DFT results

With r2SCAN+U, we obtain for GaCrGeO6 (P42nm, tetragonal) a Fermi-level DOS projected onto Ga 4s orbitals (per eV per Ga atom) of 0.001, a Fermi-level DOS projected onto Ga 4p orbitals (per eV per Ga atom) of 0.006, a Fermi-level DOS projected onto Cr 3d orbitals (per eV per Cr atom) of 0.18, a Fermi-level DOS projected onto Ge 4s orbitals (per eV per Ge atom) of 0.00, a Fermi-level DOS projected onto Ge 4p orbitals (per eV per Ge atom) of 0.006 and a Fermi-level DOS projected onto O 2p orbitals (per eV per O atom) of 0.042.
With r²SCAN, we obtain for Sr3Ir4Ge4 (Immm, orthorhombic) a Fermi-level DOS projected onto Sr 4d orbitals (per eV per Sr atom) of 0.26, a Fermi-level DOS projected onto Ir 5d orbitals (per eV per Ir atom) of 0.42, a Fermi-level DOS projected onto Ge 4s orbitals (per eV per Ge atom) of 0.031 and a Fermi-level DOS projected onto Ge 4p orbitals (per eV per Ge atom) of 0.38.
With r²SCAN, we obtain for Sc2Cu2Ag (P4/mbm, tetragonal) a Fermi-level DOS projected onto Sc 3d orbitals (per eV per Sc atom) of 1.16, a Fermi-level DOS projected onto Cu 3d orbitals (per eV per Cu atom) of 0.077 and a Fermi-level DOS projected onto Ag 4d orbitals (per eV per Ag atom) of 0.040.
With r²SCAN, we obtain for Mg3Ni2Si (Fd-3m, cubic) a Fermi-level DOS projected onto Ni 3d orbitals (per eV per Ni atom) of 0.52 and a Fermi-level DOS projected onto Si 3p orbitals (per eV per Si atom) of 0.48.
With r²SCAN, we obtain for Au4ZnSn (P2/m) a Fermi-level DOS projected onto Au 5d orbitals (per eV per Au atom) of 0.067, a Fermi-level DOS projected onto Zn 3d orbitals (per eV per Zn atom) of 0.007, a Fermi-level DOS projected onto Sn 5s orbitals (per eV per Sn atom) of 0.11 and a Fermi-level DOS projected onto Sn 5p orbitals (per eV per Sn atom) of 0.38.
With r²SCAN, we obtain for CeCrB4 (Pbam) a Fermi-level DOS projected onto Ce 5d orbitals (per eV per Ce atom) of 0.41, a Fermi-level DOS projected onto Ce 4f orbitals (per eV per Ce atom) of 1.84, a Fermi-level DOS projected onto Cr 3d orbitals (per eV per Cr atom) of 1.02 and a Fermi-level DOS projected onto B 2p orbitals (per eV per B atom) of 0.097.
Calculations on Ti12In3Al (P4/mmm) with r²SCAN yield a Fermi-level DOS projected onto Ti 3d orbitals (per eV per Ti atom) of 0.79, a Fermi-level DOS projected onto In 5s orbitals (per eV per In atom) of 0.018, a Fermi-level DOS projected onto In 5p orbitals (per eV per In atom) of 0.25 and a Fermi-level DOS projected onto Al 3p orbitals (per eV per Al atom) of 0.21.
With r²SCAN, we obtain for SrMgAu2Si2 (P-3m1) a Fermi-level DOS projected onto Sr 4d orbitals (per eV per Sr atom) of 0.49, a Fermi-level DOS projected onto Au 5d orbitals (per eV per Au atom) of 0.11 and a Fermi-level DOS projected onto Si 3p orbitals (per eV per Si atom) of 0.55.
Calculations on Ce2SnO2 (I4/mmm) with r²SCAN yield a Fermi-level DOS projected onto Ce 5d orbitals (per eV per Ce atom) of 0.11, a Fermi-level DOS projected onto Ce 4f orbitals (per eV per Ce atom) of 0.78, a Fermi-level DOS projected onto Sn 5s orbitals (per eV per Sn atom) of 0.039, a Fermi-level DOS projected onto Sn 5p orbitals (per eV per Sn atom) of 0.38 and a Fermi-level DOS projected onto O 2p orbitals (per eV per O atom) of 0.032.
With r²SCAN, we obtain for Sr3ZnRhO6 (R-3c, rhombohedral) a Fermi-level DOS projected onto Sr 4d orbitals (per eV per Sr atom) of 0.044, a Fermi-level DOS projected onto Zn 3d orbitals (per eV per Zn atom) of 0.032, a Fermi-level DOS projected onto Rh 4d orbitals (per eV per Rh atom) of 2.44 and a Fermi-level DOS projected onto O 2p orbitals (per eV per O atom) of 0.31.
Calculations on Sr2Zn3Al4Ge (P-4m2, tetragonal) with r²SCAN yield a Fermi-level DOS projected onto Sr 4d orbitals (per eV per Sr atom) of 0.33, a Fermi-level DOS projected onto Zn 3d orbitals (per eV per Zn atom) of 0.010, a Fermi-level DOS projected onto Al 3p orbitals (per eV per Al atom) of 0.33, a Fermi-level DOS projected onto Ge 4s orbitals (per eV per Ge atom) of 0.034 and a Fermi-level DOS projected onto Ge 4p orbitals (per eV per Ge atom) of 0.19.
Calculations on Zr2Ti3Co2 (C2/m, monoclinic) with r²SCAN yield a Fermi-level DOS projected onto Zr 4d orbitals (per eV per Zr atom) of 1.06, a Fermi-level DOS projected onto Ti 3d orbitals (per eV per Ti atom) of 0.85 and a Fermi-level DOS projected onto Co 3d orbitals (per eV per Co atom) of 0.63.